tungsten mononitride (Pm-3m), interstitial bismuth diffusion
functional: r2SCAN
remark: not checked against measurements; a lower path may be missing
barrier to long-range 3D migration: 4.21 eV
dissolution energy of Bi at the rate-limiting saddle point (reference: bulk bismuth): 11.55 eV
activation energy for migration as a true interstitial, with no stop on a host atom's site: 4.19 eV

diffusion of the pair of substitutional Cu and a vacancy on Ta sites along the (10-13) twin boundary in WC-type TaN
functional: r2SCAN
remark: not checked against measurements
migration activation energy Ea,m parallel to [1-210]: 2.38 eV
migration activation energy Ea,m parallel to [30-3-2]: 5.31 eV

silver (Fm-3m), silver vacancy migration, host-atom diffusion
functional: RPBE on r²SCAN geometries
remark: not checked against measurements
barrier to long-range 3D migration: 0.54 eV

titanium carbide (Fm-3m), interstitial niobium diffusion
functional: optB86b-vdW on r²SCAN geometries
remark: not checked against measurements
barrier to long-range 3D migration: 2.73 eV
dissolution energy of Nb at the rate-limiting saddle point (reference: bulk niobium): 10.66 eV
true interstitial energy above the ground-state configuration on a host lattice site: 1.53 eV
activation energy for migration as a true interstitial, with no stop on a host atom's site: 1.20 eV